Simulation summary

Formula & Case & Theory & Remark & Result \\
\hline
clean Si0.5Ge0.5(100)-p(2×2) surface with buckled dimers & one impact of a neutral 25 eV Ar atom, normal incidence, impact line 0.80 Å from a top Ge atom and 1.81 Å from another Ge atom 1.5 Å below the top, slab at 0 K & PBEsol on r²SCAN geometries & not checked against measurements; one trajectory, not a mean & net impact-induced energy change after slab relaxation, counting departed species at rest and taking the unimpacted slab plus free projectile as zero 1.51 eV \\
Cl-passivated Si(100) (2×1), one Cl per dimer atom, after 6.8 per nm² of Cl-to-F exchange & one impact of a neutral 25 eV Ar atom, polar angle 0°, aim 0.1 Å from highest Si, trajectory clearing F at 1.5 Å above the top by 0.59 Å and Si at the top by 0.10 Å, T_slab = 0 K & r²SCAN & not checked against measurements; one trajectory, not a mean & net impact-induced energy change after slab relaxation, counting departed species at rest and taking the unimpacted slab plus free projectile as zero 3.25 eV \\
fluorinated (-111) facet of m-HfO2 carrying 18.3 F per nm² & one impact of a neutral 25 eV Ne atom, incident at 0° to the surface normal, trajectory 1.14 Å from F (height 1.0 Å above the top) and 1.30 Å from Hf (depth 0.5 Å below the top), 0 K slab & RPBE on r²SCAN geometries & not checked against measurements; one trajectory, not a mean & lasting ΔE: relaxed slab with Ne and whatever it lost, at rest, minus pristine slab and free Ne 3.14 eV \\
rearranged amorphous Si3N4 with F and NH & one impact of a neutral 35 eV Ar atom, normal incidence, aim point 0.1 Å from the highest-lying Si, line–atom distances 0.69 Å (F, 0.6 Å above top) and 0.10 Å (Si, 0.8 Å below top), 0 K slab & r²SCAN & not checked against measurements; a longer run might end differently; one trajectory, not a mean; a learned potential made the glass & net impact-induced energy change after slab relaxation, counting departed species at rest and taking the unimpacted slab plus free projectile as zero 2.76 eV \\